Computed values

* SnCl$_{2}$ adsorbate on a hydroxylated α-Al$_{2}$O$_{3}$(0001) surface with a bridging OH coverage of 15.3 per nm², adsorbed as the whole molecule, 0.73 per square nanometre: r²SCAN+rVV10 (remark: not checked against measurements) E$_{slab}$+ads − E$_{slab}$ − E$_{ads}$,free -1.98 eV
* C$_{2}$H$_{4}$ adsorbed on a bare amorphous InGaZnO$_{4}$ slab, adsorbed as the whole molecule, 0.86 per square nanometre: rev-vdW-DF2//r²SCAN+rVV10 (remark: not checked against measurements; one small patch, and a learned potential made the glass; a bond of the surface opens) E$_{slab}$+ads − E$_{slab}$ − E$_{ads}$,free -1.18 eV
* Hf(MeCp)2Me(OMe) adsorbed on amorphous SiO2 with 4.1 F per nm², adsorbed as the whole molecule, 0.69 per square nanometre: HSE06-D3//r²SCAN+rVV10 (remark: not checked against measurements; partly dissociated, with a bond stretched by over 18%; one small patch, and a learned potential made the glass; the surface is metastable, as it has a lower form) E$_{slab}$+ads − E$_{slab}$ − E$_{ads}$,free -0.85 eV
* AlHF$_{2}$ on the mixed aluminum/iridium-terminated IrAl (110) surface: RPBE//rev-vdW-DF2 (remark: the same calculation in rev-vdW-DF2 missed its lab check; a bond is so stretched that an adsorbate may be little more than its pieces) chemisorption or physisorption energy (negative if bound) -2.48 eV, formation energy relative to Al(s), HF(g) and H$_{2}$(g) -4.56 eV
* CH$_{3}$CHO adsorbate on CoSi$_{2}$(111), Si-terminated: rev-vdW-DF2 (remark: this method missed its lab check) chemisorption or physisorption energy (negative if bound) -1.06 eV, formation energy (gas-phase references: CH$_{4}$, H$_{2}$O, H$_{2}$) 1.49 eV
* BH2OC(CF3)(CHC(CF3)(O)) adsorbed on Rh(111): rev-vdW-DF2 (remark: this method missed its lab check; a bond is so stretched that an adsorbate may be little more than its pieces; some starts fell apart, so it may be short-lived) chemisorption or physisorption energy (negative if bound) -2.39 eV, formation energy with respect to gaseous BH$_{3}$, H$_{2}$O, CH$_{4}$, HF and H$_{2}$ 5.80 eV
* H$_{2}$O on the (0001) face of β-Si$_{3}$N$_{4}$ carrying 6.0 Si–H and 6.0 NH per square nanometre, adsorbed as the whole molecule, 0.67 per square nanometre: ωB97M-V//r²SCAN+rVV10 (remark: not checked against measurements) E$_{slab}$+ads − E$_{slab}$ − E$_{ads}$,free -0.37 eV
* GaMe3 adsorbed on bare wurtzite ZnO(10-10), adsorbed as the whole molecule, 0.75 per square nanometre: HSE06-D3//r²SCAN+rVV10 (remark: not checked against measurements; partly dissociated, with a bond stretched by over 18%) E$_{slab}$+ads − E$_{slab}$ − E$_{ads}$,free -1.82 eV